Computed values

When a (110) film of MgF2 (about 10 Å thick, with H for the outermost F) is calculated with GGA-PBEsol, the E_vac − E_CBM is 2.19 eV.

We ran HSE on the (1 0 0) face of ScMnPt₂ (space group I4/mmm) (film 6.1 angstroms in thickness) and found that its theoretical VBM–CBM gap is 0.00 eV.

When Ca₂Pd₂Bi (space group C2/c) is calculated with r2SCAN+SOC, the V/N is 23.3 Å^3/atom.

When the (100) surface of WCo2Ni (space group I4/mmm) (5.4 Å film) is calculated with r²SCAN, the vacuum work function is 4.78 eV.

We ran HSE on a neutral vacant Mg site (next to 4 Ga and 8 Mg) in Mg₆GaSn (space group P4/mmm) (32-atom supercell, elemental reference states) (remark: doubtful: it includes the strain energy of another functional's geometry) and found that its formation enthalpy is 0.62 eV.

When the (1 1 0) face of La₄Ag₃Cu (space group P4/mmm) (film 10.5 angstroms in thickness) is calculated with HSE, the theoretical VBM–CBM gap is 0.00 eV.

We ran PBEsol+DMFT on the (0 0 1) face of monoclinic wolframite-type cupric tungstate (film 5.0 angstroms in thickness) (remark: not the ground state) and found that its max. long-lived d moment (PM state) is 0.894 μB and its max. instantaneous d moment is 0.965 μB.

When the (10-10) surface of SrSiV2O8 (space group P-3) (9.2 Å film) is calculated with PET-OMat-S (machine-learned potential), the E_surf is 0.55 J m-2.